Calculated properties

With PBEsol, we obtain for the band of the rock of CH3 bonded to C (mixed with the symmetric Mo-N stretch of N bonded to C and Mo; the highest in wavenumber of 5 such; one mode per cell) at the reacting site after the step Si-H* + Mo(NtBu)2(NMe2)2 → Si-Mo(NtBu)2(NMe2)* + HNMe2 on H-passivated Si(100)-2×1 surface made up of H–Si–Si–H dimers (cell area 1.2 nm²) (remark: not checked against measurements; the product may have lower forms; rough, from few k-points) an infrared intensity per cell, sum of the two in-plane polarizations of 4.6 km/mol.

Calculations on Mg-doped polar orthorhombic Hf0.25Zr0.75O2 (Pca2₁) with Mg on 6.25% of cation sites and charge-compensating vacancies on 3.12% of O sites (zero stress, one Zr23Hf7Mg2O62 SQS supercell, coherent switching, oxygen moving across the cation planes, Pbcm pathway) with r2SCAN (remark: the same calculation in r2SCAN+rVV10 missed its lab check; real films switch at far lower fields) yield a theoretical intrinsic coercivity from the steepest slope of the polarization-reversal path, forward of 19.2 MV/cm and an ideal coercive field from the steepest point of the switching energy profile, backward of 14.0 MV/cm.

With r2SCAN, we obtain for the recoil ejection of SiO from the surface of Si0.5Ge0.5(100)-(2×1), with one H on each dimer atom, then modified (added O: 19.6 per nm²) (kick along the outward normal to the group SiO as a whole with ligands that it shared with its neighbours, which has 2 Si-O, 1 Si-Ge and 1 O-Si bonds to the surface and whose Si lies 4.75 Å below the highest atom, 1.22 nm² cell at 0 K) (remark: not checked against measurements) an unrelaxed removal energy of neutral SiO (all atoms fixed) of 12.12 eV.

With r²SCAN+rVV10//rev-vdW-DF2, we obtain for the dissociation step *Ru(C2H4)Cl3 → *RuCl3 + *C2H4 on the (110) facet of RuAl terminated by both Al and Ru (remark: this method puts whole depositions too far uphill; the slab's lower magnetic state isn't used) a reaction energy with each species adsorbed separately of 0.15 eV.

Calculations on Ru on In's site in bixbyite In2O3 [Ia-3] (charge +1, spin 1, on the In site with 6 O at a mean 2.18 Å, about Ci symmetry, nucleus: O with 1 Ru at 1.97 Å and 3 In at 2.22 to 2.30 Å, 1.97 Å from the atom with the most spin, mean of 2 alike) with HSE06 yield a ¹⁷O isotropic hyperfine coupling constant of -2.77 MHz, a ¹⁷O dipolar hyperfine coupling T (A∥ = a_iso + 2T) of 4.66 MHz, a quadrupolar coupling constant χ of oxygen-17 of -3.06 MHz, an electric field gradient asymmetry parameter of 0.49, a Voronoi spin population of the atom of 0.102 electrons and a net s-electron spin within the atom's projector augmented-wave sphere of 0.001 electrons.

With HSE06, we obtain for Ge on Ga's site next to interstitial N in wurtzite GaN [P63mc] (charge +1, spin 1/2, about C1 symmetry, nucleus: N with 4 Ga at 1.93 to 1.96 Å, 2.83 Å from the atom with the most spin) a ¹⁴N isotropic hyperfine coupling constant of 9.42 MHz, an axial part b of the ¹⁴N hyperfine interaction (A∥ = a_iso + 2b) of 2.06 MHz, an e²Qq/h (¹⁴N) of -0.51 MHz, an electric field gradient asymmetry parameter of 0.80, a Voronoi spin population of the atom of 0.038 electrons and a net s-electron spin within the atom's projector augmented-wave sphere of 0.004 electrons.

Calculations on an ordered monolayer of the thiol C12H26S (R-SH → RS* + ½ H2, R = dodecyl) on clean Ti(0001) (5.39 molecules/nm², 2 per cell) with rev-vdW-DF2 (remark: this kind of calculation missed its lab check; r2SCAN+rVV10's magnetism here may be an artefact; such changes were mostly too negative; without spin, though the layer may be magnetic) yield a work function change upon coating of -2.13 eV.

With B3LYP-D4/C-PCM, we obtain for the first intermediate in the aqueous cleavage of the Ge-O bond of Ge(OH)-OGeOH (a cluster model of GeO) by OH⁻ (3 further explicit waters, etchant at 1 mol/L, associative path; at this point: adduct) a d(Ge–O) for the bond to the leaving group of 1.915 angstrom.